formula & space group & theory & remark & energy of formation [eV/atom] \\
\hline
tetragonal GaTlF$_4$ & I$\bar{4}$m2, No. 119 & PET-MAD-S 1.6 (machine-learned potential) & - & -2.52 \\
hexagonal NbZrB$_4$ & P6/mmm, No. 191 & r²SCAN & - & -0.92 \\
tetragonal Li$_3$Au & P4/mmm, No. 123 & optB88-vdW & doubtful: it includes the strain energy of another functional's geometry & -0.01 \\
trigonal Ga$_3$PAs$_2$ & P3m1, No. 156 & GGA-PBE & - & -0.37 \\
MgGaAlSe4 & I-4 & DFT-LDA & - & -0.86 \\
trigonal InAlAs$_2$ & P$\bar{3}$m1, No. 164 & rVV10 & - & 0.01 \\
orthorhombic TiZrHf$_2$O$_8$ & Pmm2, No. 25 & GGA-PBEsol & - & -3.35 \\
trigonal NbGaC$_2$ & P3m1, No. 156 & GGA-PBE & - & 0.36 \\